First-principles data

germanium in Fd-3m, No. 227, pulled along [111] under a steady isostatic pressure of 8 GPa, otherwise free to deform, stress and strain zeroed after pressurization by r²SCAN -> enthalpy per atom at 1% tensile strain relative to zero strain 1.2 meV per atom, enthalpy per atom at 2.5% tensile strain relative to zero strain 7.4 meV per atom, enthalpy per atom at 5% tensile strain relative to zero strain 29.2 meV per atom, enthalpy per atom at 7.5% tensile strain relative to zero strain 63.7 meV per atom, enthalpy per atom at 10% tensile strain relative to zero strain 109.3 meV per atom, enthalpy per atom at 12.5% tensile strain relative to zero strain 164.0 meV per atom
Ta in Im-3m, under a constant hydrostatic pressure of 4 GPa, in tension along [111], other stresses relaxed, stress and strain counted from the hydrostatic state by r²SCAN (remark: the structure may change to another form before the highest stress; past the first instability in r2SCAN) -> enthalpy per atom at 37.5% tensile strain relative to zero strain 759.4 meV per atom, enthalpy per atom at 40% tensile strain relative to zero strain 833.4 meV per atom, enthalpy per atom at 42.5% tensile strain relative to zero strain 903.7 meV per atom
Cu in Fm-3m, under a constant hydrostatic pressure of 4 GPa, in tension along [111], other stresses relaxed, stress and strain counted from the hydrostatic state by r²SCAN (remark: past the first instability in r2SCAN) -> enthalpy per atom at 12.5% tensile strain relative to zero strain 109.2 meV per atom, enthalpy per atom at 15% tensile strain relative to zero strain 148.6 meV per atom, enthalpy per atom at 17.5% tensile strain relative to zero strain 190.8 meV per atom, enthalpy per atom at 18.1% tensile strain relative to zero strain 201.1 meV per atom, enthalpy per atom at 18.8% tensile strain relative to zero strain 212.1 meV per atom, enthalpy per atom at 20% tensile strain relative to zero strain 234.3 meV per atom
gallium arsenide in F-43m, No. 216, shear plane (111), shear direction [11-2], isotropic tension held at 2 GPa, remaining stresses relaxed, with the hydrostatically expanded crystal as the stress and strain reference by r²SCAN -> enthalpy per atom relative to the unsheared state at a shear strain of 1.4% 0.6 meV per atom, enthalpy per atom relative to the unsheared state at a shear strain of 3.5% 3.4 meV per atom, enthalpy per atom relative to the unsheared state at a shear strain of 7% 12.9 meV per atom, enthalpy per atom relative to the unsheared state at a shear strain of 10.5% 28.1 meV per atom, enthalpy per atom relative to the unsheared state at a shear strain of 14% 48.0 meV per atom, enthalpy per atom relative to the unsheared state at a shear strain of 17.5% 72.2 meV per atom
indium phosphide in F-43m, No. 216, pulled along [100] under a steady isostatic pressure of 8 GPa, otherwise free to deform, stress and strain zeroed after pressurization by r²SCAN -> enthalpy per atom at 1% tensile strain relative to zero strain 0.4 meV per atom, enthalpy per atom at 2.5% tensile strain relative to zero strain 2.7 meV per atom, enthalpy per atom at 5% tensile strain relative to zero strain 11.2 meV per atom, enthalpy per atom at 7.5% tensile strain relative to zero strain 26.0 meV per atom, enthalpy per atom at 10% tensile strain relative to zero strain 47.7 meV per atom, enthalpy per atom at 12.5% tensile strain relative to zero strain 76.7 meV per atom
titanium nitride in Fm-3m, No. 225, pulled along [111] under a steady isostatic pressure of 8 GPa, otherwise free to deform, stress and strain zeroed after pressurization by r²SCAN -> enthalpy per atom at 15% tensile strain relative to zero strain 278.2 meV per atom, enthalpy per atom at 17.5% tensile strain relative to zero strain 371.8 meV per atom
silicon in Fd-3m, No. 227, [11-2] shear on (111) at fixed hydrostatic p = 4 GPa, other σij relaxed, σ and ε taken with respect to the unsheared state at p by r²SCAN -> enthalpy per atom relative to the unsheared state at a shear strain of 42% 347.3 meV per atom
MoSi2 in I4/mmm, C11b structure, under a constant hydrostatic tension of 2 GPa, in shear on (110) along [1-11], other stresses relaxed, stress and strain counted from the hydrostatic state by r²SCAN -> enthalpy per atom relative to the unsheared state at a shear strain of 1.4% 1.6 meV per atom, enthalpy per atom relative to the unsheared state at a shear strain of 3.5% 9.8 meV per atom, enthalpy per atom relative to the unsheared state at a shear strain of 7% 38.7 meV per atom, enthalpy per atom relative to the unsheared state at a shear strain of 10.5% 85.5 meV per atom, enthalpy per atom relative to the unsheared state at a shear strain of 14% 147.6 meV per atom, enthalpy per atom relative to the unsheared state at a shear strain of 17.5% 222.0 meV per atom